Calculated properties

crystal, space group, case, theory, remark, result
CaAu3Ga, I4mm, -, AM05, doubtful: it includes the strain energy of another functional's geometry, ΔH_f -0.44 eV per atom
orthorhombic Rb2SrCaAsP, Pmm2, "m/n superlattice, m = 1, n = 1", DFT (r2SCAN), -, Debye temperature Θ_D from the average sound velocity 181.4 K
hexagonal PdPtTe2, P-6m2, "m/n superlattice, m = 2, n = 2", DFT (r2SCAN), -, N(E) within ~0.4 eV of E_F 0.516 states/eV per atom
monoclinic Ba3Ca3S5, C2/m, "m/n superlattice, m = 2, n = 2", DFT (r2SCAN), -, average distance between Ca and its 5 nearest neighbours 2.912 Å; average distance between Ba and its 5 nearest neighbours 3.145 Å
hexagonal TaTi, P-6m2, "m/n superlattice, m = 1, n = 1", vdW-DF3-opt1, -, volume per atom 17.5 Å³ per atom
YbNiPtAs2, P4/mmm, 2 + 2 superlattice, HSEsol, -, N(E) within ~0.4 eV of E_F 0.384 states/eV per atom
Y2SnGe, C2/m, 2 + 2 superlattice, DFT (r2SCAN), -, volume per atom 25.1 Å³ per atom
tetragonal ordered Fe3Si0.5Ge0.5, P-4m2, "m/n superlattice, m = 2, n = 2", PET-OMat-S (machine-learned potential), -, ΔH_f -0.18 eV per atom
Os8AlGa, P4/n, 2 + 2 superlattice, PET-MAD-S 1.6 (machine-learned potential), -, G_Hill 159.3 GPa; aggregate Young's modulus Y (VRH) 410.1 GPa; VRH Poisson's ratio 0.287; longitudinal sound speed in the polycrystalline material 5.275 km s⁻¹; v_t (polycrystal) 2.884 km s⁻¹; Debye temperature Θ_D from the average sound velocity 397.0 K
monoclinic CuAuS2F2, P2/c, "m/n superlattice, m = 2, n = 2", r2SCAN+D3(BJ)-ATM, -, N(E) within ~0.4 eV of E_F 0.343 states/eV per atom
trigonal YCu3As2, P-3m1, -, SCAN+rVV10, -, N(E) within ~0.4 eV of E_F 0.098 states/eV per atom
monoclinic YScTa2Ir4Sb4, P2_1, "m/n superlattice, m = 2, n = 2", PBE0, -, calculated E_g 2.20 eV
trigonal BaZnBiH, P3m1, -, DFT (r2SCAN), -, volume per atom 24.7 Å³ per atom
monoclinic Ir2SiGeP2, Pm, "m/n superlattice, m = 2, n = 2", PET-OMAD-S (machine-learned potential), -, volume per atom 15.3 Å³ per atom
orthorhombic ScCuSi, Pnma, -, vdW-DF-cx, doubtful: it includes the strain energy of another functional's geometry, ΔH_f -0.69 eV per atom
orthorhombic Sc3BiSeS, Pmmm, "m/n superlattice, m = 1, n = 1", DFT-PBEsol, -, N(E) within ~0.4 eV of E_F 0.528 states/eV per atom